Zr4As3P [R-3m] by r2SCAN => imaginary part of the dielectric constant due to interband transitions at 0.5 eV 54, imaginary part of the dielectric constant due to interband transitions at 0.75 eV 29, imaginary part of the dielectric constant due to interband transitions at 1 eV 41, imaginary part of the dielectric constant due to interband transitions at 1.25 eV 19, imaginary part of the dielectric constant due to interband transitions at 1.5 eV 12, imaginary part of the dielectric constant due to interband transitions at 2 eV 11
AgMg2NpO6 [R3] by r2SCAN => calculated min. direct gap 0.67 eV, bandgap calculated with spin–orbit coupling (SOC) 0.45 eV
CoRhSb2 [P-3m1] by r2SCAN (remark: With all its spins parallel, the crystal lies 6.3 meV per spin above this order in r2SCAN, which is far less than in the model. So its spins don't follow the model, and none of these values can be relied on) => average spin moment per Co atom including induced moments 0.48 Bohr magnetons
Rb4TlI5 [Immm] by r2SCAN+rVV10 => density-of-states mass of conduction electrons 2.2 m_e, effective DOS Nc (T = 300 K) 8.1e+19 cm⁻³, CB1–CB2 separation 0.00 eV, mh* 1.2 m_e, mh* (DOS) 4.4 m_e, valence-band effective DOS at 300 K 2.3e+20 cm⁻³
Li2In2SiSe6 [Cc] by r2SCAN+rVV10 => mean Bader charge on lithium atoms 0.89 e, mean Bader charge on indium atoms 1.16 e, mean Bader charge on silicon atoms 2.31 e, mean Bader charge on selenium atoms -1.07 e
NaTi2(AsO4)3 [R-3c] by r2SCAN => energy separation ΔE to the next valence band 0.05 eV
RhPt3Al4 [R3] by r2SCAN => reflectivity at 450 nm 40 %, reflectivity at 550 nm 47 %, reflectivity at 633 nm 51 %, reflectivity at 650 nm 51 %
Pd2RhGe [Fmmm] by r2SCAN => electronic density of states at the Fermi level N(EF) 0.60 per eV per atom